Computed values

According to PBEsol, BaZrV2O8 (#164) (remark: doubtful: two programs disagree under PBEsol) has an extinction coefficient k at 589 nm of 0.000 and an extinction coefficient k at 193 nm of 0.848.

At the PBEsol level, Hg3S2Se (#115) (remark: doubtful: two programs disagree under PBEsol) shows an extinction coefficient k at 589 nm of 1.046.

According to evGW0@PBEsol, AlBiSe (Pnma) (on the lattice of AlBiTe) (remark: doubtful) has an extinction coefficient k at 589 nm of 0.348.

According to r2SCAN, In5GaAs3Sb3 (#25) (under biaxial strain of +1.5% in the (100) plane) (remark: doubtful) has an extinction coefficient k at 589 nm of 1.331.